{"compound": "MgZnO2", "space_group": "P3m1", "system": "(0001) biaxial strain, ε = -1.5%", "method": "PBE", "hole conductivity effective mass (directional harmonic mean) [m0]": 0.838, "strain energy per atom [meV atom⁻¹]": 4.079, "average in-plane stress (tensile positive) [GPa]": -3.717}